polar Pca2₁ phase of Hf<sub>0.5</sub>Zr<sub>0.5</sub>O<sub>2</sub> with 6.25 cat.% Ti, (001) film at -3% biaxial strain, one quasi-random Hf15Zr15Ti2O64 cell, single domain, axis 1 the long one and 3 along the polarization as counted from fluorite / r2SCAN+rVV10 (remark: not checked against measurements) / piezoelectric stress constant e31 -0.80 C/m² / piezoelectric stress constant e32 -2.00 C/m² / piezoelectric stress constant e15 -0.02 C/m² / piezoelectric stress constant e24 0.94 C/m²
clean CoSi<sub>2</sub>(111) surface with Si–Co–Si trilayer termination, O atom (in OH; bonded to H, and to Si of the surface; accepting an H bond from O) of reacted H2O2 (split into OH (on Si) and OH (on Co and Si)), coverage 0.91 per nm² / r2SCAN+rVV10 (remark: other products may be lower) / d(O–H) 0.96 Å / O(adsorbate)-Si(surface) bond distance 1.68 Å / d(H···A) of the H-bond accepted from O 2.00 Å / vertical distance above the highest heavy atom of the adsorbate-free surface 1.6 Å
a Si dangling bond (backed by two Si and one Ge) with added F near the interface of HfO2/SiO2 on Si0.5Ge0.5(001) strained to Si, 0.6 Å into the Si0.5Ge0.5 from interface 1, the upper (001) face of Si0.5Ge0.5 against SiO2 / HSE06 (remark: one site in one model; the site was built around H, so may be tight; a lower structure may be missing; not checked against measurements) / binding energy with respect to atomic F (positive = exothermic binding), q = 0 → 0 5.68 eV / binding energy of F in the p-type limit (E<sub>F</sub> at the Si<sub>0.5</sub>Ge<sub>0.5</sub> VBM, free-atom reference, positive if bound) 5.68 eV / energy cost of removing the bound F as a free atom with E<sub>F</sub> at mid-gap of Si<sub>0.5</sub>Ge<sub>0.5</sub> 5.61 eV / binding energy with respect to free atomic fluorine for a Fermi level at the Si<sub>0.5</sub>Ge<sub>0.5</sub> conduction-band edge (positive means favourable) 5.24 eV
low-density amorphous InGaZnO<sub>4</sub> (5.24 g/cm³), Ga atom (bonded to 4 O at 1.84 to 1.89 Å), defect-free, quenched sample 1 / HSE06 on r2SCAN geometries (remark: such values missed their lab check; a learned potential made the glass) / ⁷¹Ga quadrupolar coupling constant C_Q 13.0 MHz
Ru<sub>2</sub>Al<sub>3</sub>(110) substrate with the Os<sub>2</sub>Al<sub>3</sub>-type structure and a thin melt-quenched TiN coating, layer of 44 atoms per nm², mean of 2 samples, 155 Å² surface cell / r2SCAN (remark: a learned potential made the layer) / average Al–N bond length between deposited atoms and the substrate 2.09 Å / average Al–Ti bond length between deposited atoms and the substrate 2.94 Å / average Ru–N bond length between deposited atoms and the substrate 2.16 Å / average Ru–Ti bond length between deposited atoms and the substrate 2.90 Å
partially F-substituted Si(110):H (one H per top Si atom, 0.8 H nm⁻² exchanged for F), removal of one surface atom as SiF(g), 1.25 nm² cell / rev-vdW-DF2//r2SCAN+rVV10 (remark: not checked against measurements; an upper bound) / ΔE<sub>rem</sub> (minimum over sites found, any ligands supplied by the surface) 5.21 eV
the reaction MoO2Br2(g) + H2(g) → Mo(s) + O2(g) + 2 HBr(g) / ωB97M(2) with measured sublimation enthalpies (remark: the same calculation in ωB97M-V missed its lab check) / ΔH(298 K) of reaction 4.92 eV
monoclinic HfO2 in P21/c, Ru on Hf's site, in its lowest form at each charge / HSE06 (remark: the supercell may bias an open shell's anisotropy; not checked against measurements) / defect level E(+1/0) − E<sub>v</sub>, hydrostatic strain with ΔV/V₀ = -1.5% 1.790 eV / defect level E(+1/0) − E<sub>v</sub>, hydrostatic strain with ΔV/V₀ = +1.5% 1.789 eV / Fermi level above E<sub>V</sub> at which the stable charge state changes between +1 and 0, with -2% biaxial strain in the (001) plane 1.927 eV / Fermi level above E<sub>V</sub> at which the stable charge state changes between +1 and 0, with +2% biaxial strain in the (001) plane 1.716 eV / thermodynamic transition level ε(+1/0) relative to the valence band maximum, uniaxial stress along [100] giving -1% strain 1.814 eV / thermodynamic transition level ε(+1/0) relative to the valence band maximum, uniaxial stress along [100] giving +1% strain 1.743 eV
Cu interstitial in a-Zr<sub>61</sub>Ni<sub>39</sub>, relaxed from the largest voids, mean over sites / r2SCAN (remark: a learned potential made the glass) / Cu magnetic moment at the energy minimum 0.0 μB / shortest interatomic distance from Cu after relaxation 2.49 Å
RhF<sub>6</sub>/Rh(111) adsorption system / optB88-vdW//rev-vdW-DF2 (remark: the same calculation in rev-vdW-DF2 missed its lab check) / adsorbate binding energy (negative = attractive) -4.31 eV / formation energy w.r.t. Rh(s) + HF(g) + H<sub>2</sub>(g) 2.63 eV
elementary step Al(CH<sub>3</sub>CH(CH<sub>2</sub>)CH<sub>3</sub>)3I* + ScI<sub>2</sub>* → Al(CH<sub>3</sub>CH(CH<sub>2</sub>)CH<sub>3</sub>)2I* + Sc(CH<sub>3</sub>CH(CH<sub>2</sub>)CH<sub>3</sub>)I2* on the mixed Al/Sc termination of Al<sub>3</sub>Sc(111) / optB88-vdW//rev-vdW-DF2 (remark: this method puts whole depositions too far uphill; an adsorbate has partly split) / ΔE of reaction with adsorbates at infinite separation -0.79 eV
4H-carborundum in P6<sub>3</sub>mc, No. 186, pair made of a Cl-on-C substitution and the H interstitial, 4H polytype, charge +2, Cs symmetry / RPBE at r2SCAN's lattice (remark: the structure may be metastable in r2SCAN) / H-Si bond distance at the defect site 1.487 Å
distorted form of the adsorbate-free c-TaN(100) surface, surface Ta atom (bonded to 5 N, and to O of the adsorbate; 0.6 Å below the adsorbate-free surface's top heavy atom; one of 2 alike) beside reacted EtCOOH (split into C3H5O2 (on Ta) and H (on Ta)), coverage 0.65 per nm² / r2SCAN on r2SCAN+rVV10 geometries (remark: the thin slab distorts; the surface is metastable, as it has a lower form; other products may be lower) / net Bader charge of the tantalum atom in the ground state 1.96 e / Ta Bader charge (core-hole state, incl. hole charge) 1.48 e
amorphous indium-gallium oxide (3:1 In:Ga), Ga atom (with a share of the trapped electrons; neighbours O at 1.85, 1.93 and 1.94 Å; nearest metal In at 2.71 Å; 1.51 Å from the defect) at an O vacancy (charge 0; the missing O was bonded to 1 In and 2 Ga; nearest metals Ga at 1.5 Å, In at 1.9 Å, Ga at 2.4 Å, Ga at 2.7 Å and Ga at 3.5 Å) / r2SCAN ΔSCF (remark: not checked against measurements; a learned potential made the glass) / Ga 2p binding energy relative to the average for gallium in the defect-free film -0.64 eV
the reaction C6H6* → cyclo[CCHCHCHCHCH]* + H* on Si-terminated tetragonal WSi2(112) / harmonic transition-state theory on RPBE//rev-vdW-DF2 / log10 of the backward rate constant in site⁻¹ s⁻¹ at 300 °C and unit coverages -1.9 / log10 γ at 300 °C, γ = reaction probability per gas-surface collision -11.3
CHNH<sub>2</sub>(ads) → CNH<sub>2</sub>(ads) + H(ads) on Si-terminated IrSi(011) (axes b < a < c) / rev-vdW-DF2 (remark: not checked against measurements) / ΔE of reaction with adsorbates at infinite separation 0.20 eV